First-principles data

Calculations on Mg-substituted GaAlAs₂ (P-4m2, 6.25% of Ga atoms replaced, dopant density 6.8×10²⁰ cm⁻³) (ordered alloy, periodic array of neutral dopants, at the undoped r2SCAN lattice, no spin-orbit coupling) with HSE06 on r²SCAN geometries (remark: not checked against measurements) yield a hole–dopant coupling strength (RMS matrix element × cell volume, Δk = 0.55 Å⁻¹, 0.21 eV from the VBM) of 11 eV Å³.

Calculations on an In atom (neighbours O at 2.01, 2.12, 2.13, 2.23 and 2.27 Å; nearest metal Ga at 3.37 Å; 2.29 Å from the defect) at an O vacancy (charge +2; the missing O was bonded to 3 In and 1 Ga; nearest metals In at 2.1 Å, Ga at 2.2 Å, In at 2.3 Å, In at 2.6 Å and Ga at 3.4 Å) in amorphous indium-gallium oxide (1:1 In:Ga) with HSE06 ΔSCF on r²SCAN geometries (remark: not checked against measurements; a learned potential made the glass; without the cell's charged background, about 0.2 eV higher per unit of positive charge) yield an In 3d BE shift vs. mean In BE of the defect-free film of 0.34 eV.

With HSE06-D3(BJ)//r²SCAN+rVV10 with a ωB97M-V cluster correction, we obtain for the etch step (*N)2(*NH)Si(CF3) + HF(g) + H2O(g) → (*N)2SiF(CF3) + *NH2 + H2O(g) (HF breaking the Si-N back bond (to *NH), with H2O as the proton's relay) on (0001) face of beta-Si₃N₄ carrying 6.0 NH₂ and 6.0 NH groups per square nanometer (1.50 nm² cell) (remark: not checked against measurements; a proton is already shared or passed in the adsorbed state) a coadsorption energy E_coads of both reactant molecules (negative = bound) of -1.25 eV.

With HSE06 (partly with r²SCAN force constants) + T-matrix and Boltzmann transport, we obtain for a lithium substitutional on silicon (Li(Si)) in beta-SiC (charge -1, 2 unpaired electrons, no free-carrier scattering, 1e20 defects/cm³) (remark: the same calculation in r2SCAN missed its lab check on dopants that give free carriers; the defect's scattering is probably a little low; leaves out scattering by the defect's spin or reorientation; may not be converged in the phonon mesh; rough, as its electronic state depends on the k-points) a lattice thermal conductivity at 300 K with a boundary scattering length of 20 nm of 29.6 W m-1 K-1, a lattice thermal conductivity at 300 K with a boundary scattering length of 100 nm of 63.6 W m-1 K-1 and a lattice thermal conductivity at 300 K with a boundary scattering length of 1000 nm of 114 W m-1 K-1.

With DD-PBE0 on HSE06 geometries, we obtain for Mn on Si's site in zinc-blende SiGe (space group F-43m) (an ordered alloy, charge 0, spin 3/2, about C3v symmetry, nucleus: Si with 4 Ge at 2.37 to 2.40 Å, 4.01 Å from the atom with the most spin, mean of 3 alike) (remark: may be spin-contaminated; sensitive to the k-mesh; the isotropic part lacks core polarization) a ²⁹Si isotropic hyperfine coupling constant of -8.39 MHz and a b(²⁹Si) (A∥ = a + 2b) of -0.90 MHz.

With GGA-PBEsol, we obtain for RP-phase Ba₄Ti₃O₁₀ (stress-free, space group Fmm2, the ideal Ruddlesden-Popper cell's axes a ≤ b) a cell parameter a of 3.999 Å, a b-axis length of 3.999 Å, a cell length c of 29.002 Å and a volume per f.u. of 231.85 Å^3.

Calculations on Mn migration by the vacancy mechanism in Ti3SiC2 (space group P63/mmc) (on Si's site, paired with a vacancy of Si) with r2SCAN meta-GGA yield a QTAIM (Bader) net atomic charge of Mn at the saddle point of -0.37 e, a local magnetic moment on Mn in the transition state of 3.27 Bohr magnetons, a relaxation volume ΔV_rel at the transition state of 4.2 Å^3, a minimum Mn-Si distance at the transition state of 2.48 Å and a minimum Mn-Ti distance at the transition state of 2.48 Å.

With ωB97X-D3(BJ), we obtain for the TS of the oxidative addition Mo(CH₂CHCHCH₂)₂(g) + H₂(g) → MoH₂(CH₂CHCHCH₂)₂(g) (triplet path, step 2 of 2) an internuclear distance R(H-H) of the bond that undergoes scission of 1.24 Å, a Mayer bond order of the hydrogen–hydrogen bond that breaks during the reaction of 0.20, a molybdenum–hydrogen distance of the shorter bond formed during the reaction of 1.69 Å, a bond order from Mayer analysis of the shorter Mo–H bond formed on going from reactants to products of 0.65, a bond distance d_Mo–H of the longer bond created by the reaction of 1.70 Å and a Mayer bond order (MBO) of the longer Mo–H bond made in the reaction of 0.71.